DFT results

| Crystal | System | Method | Theoretical minimum direct energy gap [eV] |
|---|---|---|---|
| ZrSe2 | sheet, on the lattice of ZrS2 | DFT (r2SCAN) | 1.353 |